DFT results

HSE06 on r2SCAN geometries predicts that an O atom (neighbours Ga at 1.89 Å (which has 4 O), Ga at 1.96 Å (4 O), Ga at 2.01 Å (4 O); 1.77 Å from the defect) at an O vacancy (charge +2; the missing O was bonded to 2 Ga and 1 Zn; nearest metals Ga at 1.8 Å, Ga at 2.0 Å, Zn at 2.3 Å, Zn at 3.0 Å and Zn at 3.7 Å) in amorphous InGaZnO4 of low density (5.24 g/cm³) (remark: such values missed their lab check; a learned potential made the glass; includes a lasting rearrangement of the glass) has a ¹⁷O quadrupole coupling C_Q (eQV_zz/h) of 6.57 MHz and an asymmetry ηQ of the quadrupole coupling tensor of 0.66. ωB97M-V without VV10//ωB97X-D3(BJ) gives gaseous V(NMe2)3 (name: tris(dimethylamido)vanadium) (remark: not checked against measurements) a mean static electronic polarisability of 22.3 Å³. LAK gives an O vacancy in a stack of monoclinic ZrO2(010) between TiN(001) electrodes with 5.5 more O per nm² (7.1 Å from the electrode's outer plane at interface 1, in the monoclinic ZrO2, at a site bonded to 4 Zr, 9.2×10¹³ per cm²) (remark: one site in one model; includes a wider rearrangement of the stack; a lone defect's would differ; not checked against measurements) a ΔEf at the gate-electrode Fermi level, O2 molecules as reference of 6.12 eV, an E(O in the electrode on an inner N site, that N displaced towards or into the interface) − E(O at this site) of 5.43 eV, a gettering energy of this site's O at pre-existing N vacancies in the electrode (negative = favorable) of 1.39 eV and a reaction energy for moving this site's oxygen atom to the nearer interface (negative = exothermic) of 4.25 eV. rev-vdW-DF2 gives the reaction Ta(NH3)I2* → Ta(NH2)I2* + H* on N-terminated ε-TaN(10-11) (remark: this method missed its lab check; the barrier may be too low, as DFT didn't follow the whole path; the barrier may be far too high, as the path may not begin at the reactant's lowest pose) an activation barrier relative to the adsorbed reactant of 1.19 eV.